At the r2SCAN+rVV10 level, cubic rubidium sulfide (111) on top of trigonal neodymium oxyselenide (0001) shows a work of separation of 0.26 J/m², a shortest distance across of 2.91 Å and an interface dipole of -1.42 eV. According to r2SCAN+rVV10, tin(100) deposited on rhombohedral oxyfluoride-type yttrium oxyfluoride (0001) (remark: this method failed a lab check: a work of adhesion's change between two substrates) has a work of separation of 0.31 J/m², a work of adhesion (at most twice the metal's surface energy) of 0.31 J/m² and a contact angle of 119 degrees. According to r2SCAN+rVV10, nickel(111) deposited on bixbyite-type scandium oxide (110) (remark: this method failed a lab check: a work of adhesion's change between two substrates) has a work of separation of 1.41 J/m², a work of adhesion (at most twice the metal's surface energy) of 1.41 J/m² and a contact angle of 116 degrees. According to r2SCAN+rVV10, Cc BiScO3(010) on F-43m InP(110) has a work of separation of 0.97 J/m², a shortest distance across of 2.11 Å and an interface dipole of -1.19 eV. At the r2SCAN+rVV10 level, pyrite-type copper disulfide (100) on top of cubic barium zirconate (100) (remark: this method failed a lab check: work of separation) shows a work of separation of 0.69 J/m². At the r2SCAN+rVV10 level, cubic tin telluride (110) on top of c-BN(110) shows a work of separation of 0.36 J/m², a shortest distance across of 3.09 Å and an interface dipole of -0.16 eV. At the r2SCAN+rVV10 level, cobalt aluminide (110) deposited on bixbyite-type scandium oxide (110) (remark: this method failed a lab check: a work of adhesion's change between two substrates) shows a work of separation of 1.23 J/m², a work of adhesion (at most twice the metal's surface energy) of 1.23 J/m² and a contact angle of 123 degrees. At the r2SCAN+rVV10 level, cubic TiIr3(100) on top of tetragonal barium tungstate (001) (remark: this method failed a lab check: work of separation) shows a work of separation of 1.81 J/m². According to r2SCAN+rVV10, monoclinic CuAl(001) on top of cubic strontium fluoride (111) (remark: this method failed a lab check: work of separation) has a work of separation of 0.59 J/m². According to r2SCAN+rVV10, Fd-3m LaNi2(100) on Cmcm Gd3NbO7(010) (remark: this method failed a lab check: work of separation) has a work of separation of 2.12 J/m². At the r2SCAN+rVV10 level, Cu(001) on WB(110) (α-MoB structure) shows a work of separation of 3.35 J/m², a work of adhesion (at most twice the metal's surface energy) of 3.35 J/m², a contact angle of 49 degrees and a spacing of 1.53 Å. At the r2SCAN+rVV10 level, cubic iron(100) on top of rutile iridium oxide (110) shows a work of separation of 3.39 J/m², a shortest distance across of 1.77 Å and a contact potential of -2.20 eV. According to r2SCAN+rVV10, orthorhombic lanthanum gallate (100) on top of cubic aluminum arsenide (110) has a work of separation of 1.96 J/m², a shortest distance across of 1.82 Å and an interface dipole of -2.19 eV. According to r2SCAN+rVV10, rhombohedral NaInSe2(10-14) on top of cubic sodium sulfide (111) has a work of separation of 0.37 J/m², a shortest distance across of 2.86 Å and an interface dipole of 0.74 eV. According to r2SCAN+rVV10, orthorhombic strontium zirconate (010) on top of tetragonal lanthanum oxyfluoride (001) has a work of separation of 1.97 J/m², a shortest distance across of 2.08 Å and an interface dipole of -1.62 eV. According to r2SCAN+rVV10, tetragonal hafnium oxide (100) on top of orthorhombic rhodium(III) sulfide (010) has a work of separation of 0.71 J/m², a shortest distance across of 2.57 Å and an interface dipole of -0.06 eV.